Calculated properties

compound & symmetry & case & functional & remark & result \\
\hline
Ga$_2$S$_2$Se & Cc & -2% (001) biaxial strain & GGA-PBEsol & - & E$_{strain}$ 4.035 meV atom⁻¹; avg. in-plane stress (+ = tension) -1.549 GPa \\
Zn2STe & P3m1 & +1.5% uniaxial strain along [0001] & GGA-PBEsol & - & E$_{strain}$ 1.386 meV atom⁻¹; axial stress under uniaxial loading (tensile positive) 1.542 GPa \\
Pb3SSe2SnTe & Pmm2, #25 & -1% [100] uniaxial strain & PET-OMat-S (machine-learned potential) & - & E$_{strain}$ 0.370 meV atom⁻¹; axial stress under uniaxial loading (tensile positive) -0.400 GPa \\
K2NiF4-type Ca$_2$SiO$_4$ & I4/mmm & +0.8% uniaxial strain parallel to [110] & MACE-MPA-0+D3(BJ) (machine-learned potential) & - & E$_{strain}$ 0.643 meV atom⁻¹; axial stress under uniaxial loading (tensile positive) 2.391 GPa \\
Mn$_2$CoAl & F$\bar{4}$3m & -3% (110) biaxial strain & HSE06 hybrid DFT & - & E$_{strain}$ 23.61 meV atom⁻¹; avg. in-plane stress (+ = tension) -9.874 GPa \\
Cd$_2$Zn$_3$S$_2$Se$_3$ & Imm2 & -0.75% uniaxial strain parallel to [010] & Stillinger-Weber (force field) & - & E$_{strain}$ 0.377 meV atom⁻¹; axial stress under uniaxial loading (tensile positive) -0.681 GPa \\
Al4PAs3 & R3m & +2% biaxial strain in the (0001) plane & MS-PBEl & - & E$_{strain}$ 9.384 meV atom⁻¹; avg. in-plane stress (+ = tension) 3.238 GPa \\
hcp Au & P6$_3$/mmc & -0.5% uniaxial strain parallel to [11$\bar{2}$0] & r²SCAN+D3(BJ) & doubtful: the k-mesh, or the interpolation on it, may be too coarse & E$_{strain}$ 0.210 meV atom⁻¹; axial stress under uniaxial loading (tensile positive) -0.850 GPa \\
Pt$_2$IBr$_3$ & P1 & -1% (001) biaxial strain & GGA-PBEsol & - & E$_{strain}$ 0.363 meV atom⁻¹; avg. in-plane stress (+ = tension) -0.211 GPa \\
stannite Cu$_2$CdSnTe$_4$ & - & -0.8% uniaxial strain parallel to [001] & r2SCAN meta-GGA & - & E$_{strain}$ 0.228 meV atom⁻¹; axial stress under uniaxial loading (tensile positive) -0.294 GPa \\
Ga$_2$BP$_3$ & P3m1 & (0001) in-plane biaxial strain of -2.25%, no out-of-plane cell relaxation & r2SCAN meta-GGA & - & E$_{strain}$ 14.23 meV atom⁻¹; avg. in-plane stress (+ = tension) -6.087 GPa \\
InAl$_3$AsSb$_3$ & Cm & +3% (001) biaxial strain & r²SCAN+D4 & - & E$_{strain}$ 15.67 meV atom⁻¹; avg. in-plane stress (+ = tension) 2.840 GPa \\
rock-salt CaO & Fm-3m & -2% biaxial strain in the (110) plane & r2SCAN meta-GGA & - & E$_{strain}$ 9.516 meV atom⁻¹; avg. in-plane stress (+ = tension) -5.364 GPa \\
orthorhombic NiGe & Pnma & -3% (001) biaxial strain & GGA-PBEsol & doubtful & E$_{strain}$ 16.92 meV atom⁻¹ \\
Mg4GeSe5 & I4/m & +1% biaxial strain in the (001) plane & GGA-PBEsol & - & E$_{strain}$ 1.881 meV atom⁻¹; avg. in-plane stress (+ = tension) 1.427 GPa \\
KNaTeBr$_6$ & P312 & +0.5% uniaxial strain parallel to [11$\bar{2}$0] & GGA-PBEsol & - & E$_{strain}$ 0.021 meV atom⁻¹; axial stress under uniaxial loading (tensile positive) 0.039 GPa \\